Computed values

Ac3ThBi4 (R-3m) by DFT-r2SCAN -> λ⟨ω²⟩ 21 meV², α²F-weighted log-average phonon energy from r2SCAN 9.3 meV
β-ditantalum nitride by Eliashberg theory (on r²SCAN's linear response, with PBEsol's spin-orbit correction) -> λ⟨ω²⟩ 273 meV², r2SCAN logarithmically averaged phonon energy ħω_log, with the spin-orbit coupling correction if any 16.6 meV
Pd2Te (Pnma) by Eliashberg theory (on r²SCAN's linear response, with PBEsol's spin-orbit correction) -> λ⟨ω²⟩ 57 meV², r2SCAN logarithmically averaged phonon energy ħω_log, with the spin-orbit coupling correction if any 7.3 meV
ErTi2Pt9 (P4/mmm) by DFT-r2SCAN -> λ⟨ω²⟩ 35 meV², α²F-weighted log-average phonon energy from r2SCAN 12.9 meV